DFT results

* WSeS (P-3m1), interstitial Zn: the study of a defect in HSE06 (with r2SCAN+rVV10's lattice and size correction) E_C − E_D (HSE06) 0.40 eV, distance of the deepest charge transition level from the closer band edge, calculated with HSE06 0.64 eV
* tetragonal CuBe2GaTe4 (I-42m): r2SCAN+rVV10 volume per atom 25 Å³ per atom
* cubic RhH2(110) slab (Fm-3m): r2SCAN specific surface energy 1.0 J/m^2
* tetragonal Ca2Pd5As2(001) slab (P4/mmm): the study of adsorption in BEEF-vdW (on RPBE's structures) BEEF-vdW error estimate for E_ads(H) 0.12 eV, BEEF-vdW uncertainty in the adsorption energy of CO 0.13 eV, BEEF-vdW ensemble spread of the difference between the H* and CO* binding energies 0.15 eV